C substituting for O (C_O) in m-HfO2 (charge state +4, at the O site coordinated by 3 Hf at 2.04–2.14 Å) was studied in r2SCAN, where its Bader charge of O (one atom 2.8 Å from the defect's centre) equals -1.31 e, its Bader charge of Hf (one atom 2.9 Å from the defect's centre) equals 2.60 e, its Bader charge of O (mean over 2 atoms 2.9 Å from the defect's centre) equals -1.32 e, its Bader charge of Hf (one atom 3.2 Å from the defect's centre) equals 2.61 e, its Bader charge of O (one atom 3.2 Å from the defect's centre) equals -1.35 e and its Bader charge of O (one atom 3.6 Å from the defect's centre) equals -1.33 e. Within r2SCAN, Zr on Ga's site in InGaZnO4 in P2/m (Ga and Zn ordered in rows, charge +1, atom: O with 1 Ga at 1.89 Å, 2 Zn at 2.03 to 2.04 Å and 1 Zr at 2.21 Å, 2.2 Å from the defect) is found to have a Bader charge of O (ground state) of -1.34 e and a change in the Bader charge of O (from the perfect crystal) of -0.04 e. Within r²SCAN on r²SCAN+rVV10 geometries, an O atom (in C5O5W; bonded to C, and to Mo of the surface) of reacted W(CO)6 (split into C5O5W (on Mo and O) and CO (on Mo)) on half-monolayer (2×1) phase of O in triply coordinated sites on Mo(110) (adsorption density 0.89 nm⁻²) (remark: other products may be lower) is found to have a Bader charge of O (ground state) of -1.19 e, a Bader charge of O (with the core hole, counting its charge) of -0.76 e and an adsorbate's gain of Bader electrons with the core hole (which overstates the charge transfer) of 0.71. Within r²SCAN on r²SCAN+rVV10 geometries, a surface O atom (bonded to H and Al, and to Al of the adsorbate; 0.2 Å below the adsorbate-free surface's top heavy atom) beside intact adsorbed AlHMe2 on amorphous Al2O3 with 7.2 OH per nm² (coverage 0.90 per nm²) (remark: one small patch, and a learned potential made the glass; the surface is metastable, as it has a lower form; a bond of the surface opens) is found to have a Bader charge of O (ground state) of -1.57 e and a Bader charge of O (with the core hole, counting its charge) of -0.92 e. A surface O atom (bonded to 3 Ir, and to Si of the adsorbate; 0.2 Å above the adsorbate-free surface's top heavy atom) beside intact adsorbed SiH2I2 on Ir(111), with a quarter layer of O in fcc hollows (2×2) (coverage 0.98 per nm²) was studied in r²SCAN on r²SCAN+rVV10 geometries (remark: at best metastable, as a reacted form is lower), where its Bader charge of O (ground state) equals -1.17 e and its Bader charge of O (with the core hole, counting its charge) equals -0.83 e. Within r2SCAN, a N–Sb defect pair (N_O–Sb_Sn) in rutile SnO2 in P42/mnm (net charge 0 e) is found to have a Bader charge of O (one atom 2.1 Å from the defect's centre) of -1.29 e, a Bader charge of O (mean over 2 atoms 2.3 Å from the defect's centre) of -1.29 e, a Bader charge of O (one atom 2.4 Å from the defect's centre) of -1.28 e, a Bader charge of Sn (one atom 2.5 Å from the defect's centre) of 2.50 e, a Bader charge of Sn (one atom 2.8 Å from the defect's centre) of 2.52 e and a Bader charge of O (one atom 3.0 Å from the defect's centre) of -1.27 e. Within r2SCAN, an O atom (bonded to 3 Hf at 2.11 to 2.25 Å and 2 Ru at 2.22 to 2.42 Å; 1.9 Å into the amorphous HfO2 from the electrode's outer plane) in a stack of amorphous HfO2 between Ru(0001) electrodes (remark: one small model of the interface; the stack has a lower, rebuilt form) is found to have a Bader charge of O (ground state) of -1.30 e and a gain of electrons on the atom with a core hole (in the bands within about 1 eV of the Fermi level) of -0.01. Within r²SCAN on r²SCAN+rVV10 geometries, a surface O atom (bonded to 3 Zn, and to Ga of the adsorbate; level with the adsorbate-free surface's top heavy atom) beside the adsorbed product of the step O-H* + GaEt3 → O-GaEt2* + C2H6 on hydroxyl-terminated wurtzite ZnO(0001) with bridging OH at a surface density of 5.6 nm⁻² (adsorption density 0.92 nm⁻²) (remark: the slab has an unscreened polarization field; the product may have lower forms) is found to have a Bader charge of O (ground state) of -1.27 e and a Bader charge of O (with the core hole, counting its charge) of -0.81 e. A surface O atom (bonded to 3 Zr, and to Cl of the adsorbate; 0.8 Å below the adsorbate-free surface's top heavy atom) beside reacted ClF3 (split into ClF (on O) and 2 × F (on Zr)) on OH-terminated m-ZrO2(-111) (4.5 bridging OH nm⁻²) (adsorption density 0.75 nm⁻²) was studied in r²SCAN on r²SCAN+rVV10 geometries (remark: other products may be lower), where its Bader charge of O (ground state) equals -1.03 e and its Bader charge of O (with the core hole, counting its charge) equals -0.67 e. Within r2SCAN, F on O's site next to Ge on Si's site in α-quartz SiO2 in P3221 (charge +1) is found to have a Bader charge of O (mean over 3 atoms 2.1 Å from the defect's centre) of -1.40 e, a Bader charge of Si (one atom 2.5 Å from the defect's centre) of 3.26 e, a Bader charge of O (one atom 3.0 Å from the defect's centre) of -1.62 e, a Bader charge of Si (one atom 3.3 Å from the defect's centre) of 3.26 e, a Bader charge of O (one atom 3.3 Å from the defect's centre) of -1.62 e and a Bader charge of O (mean over 2 atoms 3.4 Å from the defect's centre) of -1.63 e. Within r2SCAN, a hafnium–oxygen divacancy (V_Hf–V_O) in HfZrO4 in Pc (polar orthorhombic phase, Hf and Zr in alternate (001) planes, charge -2, on the O site with 2 Hf at 2.04 to 2.13 Å and 1 Zr at 2.17 Å, atom: O with 2 Zr at 2.04 to 2.15 Å and 1 Hf at 2.06 Å, 2.4 Å from the defect) is found to have a Bader charge of O (ground state) of -1.29 e and a change in the Bader charge of O (from the perfect crystal) of 0.05 e. Within r2SCAN, Ca substituting for In (Ca_In) in bixbyite In2O3 in Ia-3 (-1 charge state, on the 6-fold coordinated In site (In–O = 2.18 Å)) is found to have a Bader charge of O (mean over 6 atoms 2.3 Å from the defect's centre) of -1.31 e, a Bader charge of In (mean over 6 atoms 3.4 Å from the defect's centre) of 1.92 e and a Bader charge of In (mean over 3 atoms 3.8 Å from the defect's centre) of 1.92 e. Within r²SCAN on r²SCAN+rVV10 geometries, an O atom (in Cl3MoO; bonded to Mo) of the adsorbed product of the step MoOCl4 → MoOCl3* + Cl* on bare Cu(111) (coverage 1.14 per nm²) (remark: may be in another magnetic state; the product may have lower forms) is found to have a Bader charge of O (ground state) of -0.75 e, a Bader charge of O (with the core hole, counting its charge) of -0.59 e and an adsorbate's gain of Bader electrons with the core hole (which overstates the charge transfer) of 0.96. Within r²SCAN on r²SCAN+rVV10 geometries, a surface O atom (bonded to H and Ga, and to Hf of the adsorbate; 0.3 Å below the adsorbate-free surface's top heavy atom; one of 2 alike) beside the adsorbed product of the step O-H* + Hf(NEtMe)4 → O-Hf(NEtMe)3* + HNEtMe on hydroxylated β-Ga2O3(010) (5.8 terminal OH/nm², 5.8 bridging OH/nm²) (adsorption density 0.73 nm⁻²) (remark: the product may have lower forms) is found to have a Bader charge of O (ground state) of -1.29 e, a Bader charge of O (with the core hole, counting its charge) of -0.99 e and a range of the initial-state O 1s shifts over the like atoms (highest less lowest) of 0.26 eV.